Calculated properties

crystal; system; method; remark; result
bare Cu(111); "reaction Hf(NMe2)4 → Hf(NMe2)3* + NMe2* (Hf(NMe2)4 = tetrakis(dimethylamido)hafnium) at a full inhibitor layer of iodoethane (bound by EtI → C2H5* + I*; 2.7 per nm²), 1.48 nm² cell"; optB88-vdW//r2SCAN+rVV10; "not checked against measurements; the inhibitors move aside, over an unknown barrier"; energy change of reaction from isolated reactants to adsorbed products -0.06 eV
amorphous SiO2 bearing 4.1 OH groups per square nanometer; "N atom (in C8H18N2W; bonded to C and W; one of 2 alike) of the adsorbed product of the step O-H* + O-W(NtBu)2(NMe2)* → (O)2W(NtBu)2* + HNMe2 (earlier: W(NtBu)2(NMe2)2 binds at O-H and loses NMe2 as HNMe2), surface coverage 0.69 nm⁻²"; HSE06 ΔSCF on r2SCAN+rVV10 geometries; "its lab check passed, but had no case like this; one small patch, and a learned potential made the glass; the surface is metastable, as it has a lower form; the product may have lower forms"; EB(N 1s) (adsorbate-free surface E_vac = 0, calibrated to one experimental line) 403.03 eV
gaseous Ru(chd)(CO); name: carbonyl(1,3-cyclohexadiene)ruthenium; ωB97M-V//ωB97X-D3(BJ); -; ground-state multiplicity 1
clean Ir(111); "C atom (bonded to H and 2 C, and to Ir of the surface; one of 5 alike) of intact adsorbed aniline, surface coverage 0.98 nm⁻²"; RPBE ΔSCF on r2SCAN+rVV10 geometries; its lab check passed, but had no case like this; Fermi-referenced C 1s XPS binding energy calibrated to a single measured peak 284.41 eV